Computed values

r2SCAN gives La₂IrIn₈ (space group P4/mmm) a pressure shift rate of the highest-frequency vibrational mode of 3.1 cm-1/GPa, a Gruneisen parameter of the highest phonon mode of 1.17, a minimum mode Grüneisen parameter γ_min (ω ≥ 50 cm-1) of 1.0 and a K_0 of 67 GPa.